r²SCAN shifted to the HSE06 gap run on Sr3Sc2O6 in I4/mmm, No. 139 finished: ordinary-ray index of refraction at a wavelength of 589 nm = 1.91, refractive index at 589 nm for light polarized along c = 1.95
r²SCAN shifted to the HSE06 gap run on K2CeCuF8 in P-1, No. 2 finished: 589 nm refractive index along an indicatrix axis inclined at 38° to a = 1.51, n(589 nm) at 41° from the b axis = 1.57, index of refraction at 589 nm almost perpendicular to the ab-plane = 1.64
r²SCAN+rVV10 shifted to the HSE06 gap run on C11H15N3O3 in P-1, No. 2 finished: 589 nm refractive index along an indicatrix axis inclined at 19° to a = 1.53, n(589 nm) at 34° from the b axis = 1.75, n(589 nm) at 25° from c = 1.97
r²SCAN shifted to the HSE06 gap run on Ba2Bi2O7 in Imma finished: refractive index for 589 nm light polarised parallel to the a-axis = 2.47, RI at 589 nm (along b) = 2.51, refractive index at 589 nm for light polarized along c = 2.40
r²SCAN shifted to the HSE06 gap run on wurtzite gallium monophosphide finished: ordinary-ray index of refraction at a wavelength of 589 nm = 3.18, refractive index at 589 nm for light polarized along c = 3.25; vs lab value: GaP (F-43m): refractive index 3.2 (298 K), refractive index 3.31
r²SCAN+rVV10 shifted to the HSE06 gap run on SrErInCl6 in P-31c finished: ordinary-ray index of refraction at a wavelength of 589 nm = 1.83, refractive index at 589 nm for light polarized along c = 1.81
r²SCAN shifted to the HSE06 gap run on LaAcCuO4 in I4mm, No. 107 finished: ordinary-ray index of refraction at a wavelength of 589 nm = 2.37, refractive index at 589 nm for light polarized along c = 2.06
r²SCAN shifted to the HSE06 gap run on Cs2Ca3F8 in C2/m, No. 12 finished: index of refraction at 589 nm approximately perpendicular to the bc-plane = 1.41, n(589 nm) at 6° from c = 1.42, RI at 589 nm (along b) = 1.42
r²SCAN+U+rVV10 shifted to the HSE06 gap run on Cs2RbMn3Cl9 in R-3m, No. 166 finished: ordinary-ray index of refraction at a wavelength of 589 nm = 1.76, refractive index at 589 nm for light polarized along c = 1.78
r²SCAN shifted to the HSE06 gap run on CsKHgO2 in I4mm, No. 107 finished: ordinary-ray index of refraction at a wavelength of 589 nm = 1.72, refractive index at 589 nm for light polarized along c = 2.09
r²SCAN+U shifted to the HSE06 gap run on Ba2CuMo2F14 in C2/c, No. 15 finished: n(589 nm) at 27° from c = 1.63, 589 nm refractive index along an indicatrix axis inclined at 23° to a = 1.65, RI at 589 nm (along b) = 1.65
r²SCAN+rVV10 shifted to the HSE06 gap run on C9H10O2 in P21, No. 4 finished: RI at 589 nm (along b) = 1.64, 589 nm refractive index along an indicatrix axis inclined at 8° to a = 1.74, index of refraction at 589 nm almost perpendicular to the ab-plane = 1.84
r²SCAN+rVV10 shifted to the HSE06 gap run on C14H11ClN2OS in P-1, No. 2 finished: 589 nm refractive index along an indicatrix axis inclined at 38° to a = 1.72, n(589 nm) at 44° from the b axis = 1.95, n(589 nm) at 32° from c = 2.05
r²SCAN+rVV10 shifted to the HSE06 gap run on C12H8AgF6N6P in P-1, No. 2 finished: n(589 nm) at 13° from the b axis = 0.83, n(589 nm) at 40° from c = 1.53, 589 nm refractive index along an indicatrix axis inclined at 25° to a = 2.06
r²SCAN+rVV10 shifted to the HSE06 gap run on Zn3Te2Se in Cc, No. 9 finished: RI at 589 nm (along b) = 2.91, 589 nm refractive index along an indicatrix axis inclined at 31° to a = 2.91, n(589 nm) at 12° from c = 2.92
r²SCAN shifted to the HSE06 gap run on ZnTeO4 in Pbcn, No. 60 finished: refractive index for 589 nm light polarised parallel to the a-axis = 2.10, RI at 589 nm (along b) = 2.06, refractive index at 589 nm for light polarized along c = 2.11
r²SCAN shifted to the HSE06 gap run on K2NiIO6 in C2/m finished: index of refraction at 589 nm approximately perpendicular to the bc-plane = 1.75, RI at 589 nm (along b) = 1.77, n(589 nm) at 8° from c = 2.14
r²SCAN+U shifted to the HSE06 gap run on CaMg30VO32 in P4/mmm, No. 123 finished: ordinary-ray index of refraction at a wavelength of 589 nm = 1.74, refractive index at 589 nm for light polarized along c = 1.73
r²SCAN+rVV10 shifted to the HSE06 gap run on Na3PaPu3Te8 in R-3m finished: ordinary-ray index of refraction at a wavelength of 589 nm = 2.99, refractive index at 589 nm for light polarized along c = 2.42
r²SCAN+rVV10 shifted to the HSE06 gap run on C4H14Cl4HgN2 in P21/c, No. 14 finished: n(589 nm, E ⊥ ab) = 1.79, RI at 589 nm (along b) = 1.81, refractive index for 589 nm light polarised parallel to the a-axis = 1.82
r²SCAN+rVV10 shifted to the HSE06 gap run on C12H8AgN2O4 in P21/c finished: 589 nm refractive index along an indicatrix axis inclined at 4° to a = 1.87, RI at 589 nm (along b) = 1.93, index of refraction at 589 nm almost perpendicular to the ab-plane = 2.49
r²SCAN+rVV10 shifted to the HSE06 gap run on C24H18N6O2 in P-1 finished: n(589 nm) at 41° from c = 1.63, 589 nm refractive index along an indicatrix axis inclined at 9° to a = 2.01, n(589 nm) at 34° from the b axis = 2.72
r²SCAN+rVV10 shifted to the HSE06 gap run on Cs2CuH3 in P63/mmc, No. 194 finished: ordinary-ray index of refraction at a wavelength of 589 nm = 1.94, refractive index at 589 nm for light polarized along c = 1.93
r²SCAN shifted to the HSE06 gap run on Cu3(P2O7)2 in P-1 finished: index of refraction at 589 nm almost perpendicular to the ab-plane = 0.34, n(589 nm) at 15° from the b axis = 2.37, 589 nm refractive index along an indicatrix axis inclined at 34° to a = 2.55